Calculated properties

At the DFT (LDA) level, a neutral Se-on-S antisite in Hf3TiS2Se6 (C2/m) (36-atom cell) shows a computed ε(lowest unoccupied) − ε(highest occupied) of 0.042 eV. According to hybrid DFT (HSE06), a hafnium substitutional on yttrium (Hf(Y)) in La₅Sb₈Y₃ (R3̄m, No. 166) (1/6 substitution) has a computed ε(lowest unoccupied) − ε(highest occupied) of 0.000 eV. At the r2SCAN0 level, a phosphorus substitutional on oxygen (P(O)) (site 6 of 6) in Hf₃Lu₄O₁₂ (P1̄, No. 2) (1/24 substitution) shows a computed ε(lowest unoccupied) − ε(highest occupied) of 2.957 eV, a M_tot per cell of 1 μB and a largest on-site spin moment of 0.499 μB. According to HSEsol, a titanium substitutional on hafnium (Ti(Hf)) in a sheet of HfS₂Te₂Zr (1/6 substitution) has a computed ε(lowest unoccupied) − ε(highest occupied) of 0.055 eV.